Simulation summary

Task: estimate the r2SCAN result for AuNi2La5 (I4/mcm, No. 140).
Answer: N(EF) 0.89 per eV per atom

Q: What does r2SCAN give for Tb3Ga5 (Pnma)?
A: The N(EF) is 0.46 per eV per atom.

Q: What does r2SCAN give for Pd4Ni (I4/mmm, No. 139)?
A: The N(EF) is 0.95 per eV per atom.

Q: What does r2SCAN give for C36 Ni2Mg?
A: The N(EF) is 0.75 per eV per atom.

Q: What does r2SCAN give for Ga8Ag6Mg (R-3, No. 148)?
A: The N(EF) is 0.29 per eV per atom.

Q: What does r2SCAN give for Sn4AuPd (P2_1/c, No. 14)?
A: The N(EF) is 0.40 per eV per atom.

Task: estimate the r2SCAN result for Ir8ScLa3 (R3m, No. 160).
Answer: N(EF) 0.40 per eV per atom

Q: What does r2SCAN give for Sn2InMg9 (P4/mmm, No. 123)?
A: The N(EF) is 0.32 per eV per atom.

Task: estimate the r2SCAN result for TaFeRh2 (P4/mmm).
Answer: N(EF) 0.41 per eV per atom

Task: estimate the r2SCAN result for Cr2USi2 (I4/mmm, No. 139).
Answer: N(EF) 0.82 per eV per atom

Task: estimate the r2SCAN result for CuMnHf4 (P4/mmm, No. 123).
Answer: N(EF) 0.68 per eV per atom

Q: What does r2SCAN give for CaLaAl (R-3m)?
A: The N(EF) is 0.15 per eV per atom.

Q: What does r2SCAN give for SnZnTi (Amm2, No. 38)?
A: The N(EF) is 0.44 per eV per atom.

Task: estimate the r2SCAN result for ZnNi3Y4 (Pmm2, No. 25).
Answer: N(EF) 0.68 per eV per atom

Task: estimate the r2SCAN result for AlCo5Ti4 (P4/mmm, No. 123).
Answer: N(EF) 0.48 per eV per atom

Task: estimate the r2SCAN result for LaNiCuSi2 (I-4m2).
Answer: N(EF) 0.42 per eV per atom

Q: What does r2SCAN give for Pt5ZnAs (P4/mmm)?
A: The N(EF) is 0.46 per eV per atom.

Q: What does r2SCAN give for GaSi64 (P-43m, No. 215)?
A: The N(EF) is 0.11 per eV per atom.

Q: What does r2SCAN+rVV10 give for Ni2NbTeSe2 (P2_1/m, No. 11)?
A: The N(EF) is 0.37 per eV per atom.

Task: estimate the r2SCAN result for LaNi2Zn9 (I41/amd).
Answer: N(EF) 0.58 per eV per atom

Q: What does r2SCAN give for Al3ScYSi2 (Cm, No. 8)?
A: The N(EF) is 0.29 per eV per atom.

Q: What does r2SCAN give for CuVSi (Pnma, No. 62)?
A: The N(EF) is 0.29 per eV per atom.

Q: What does r2SCAN give for Zr2Zn3Ga3 (Pmmm)?
A: The N(EF) is 0.23 per eV per atom.

Task: estimate the r2SCAN result for ZnGd (Pm-3m, No. 221).
Answer: N(EF) 0.61 per eV per atom